Calculated properties

gas-phase reaction Hf(N(CH3)2)3Cp → Hf(N(CH3)2)3 + Cp by r²SCAN+rVV10//PBE0-D3(BJ) (remark: not checked against measurements) => reaction enthalpy at 298 K 401.9 kJ/mol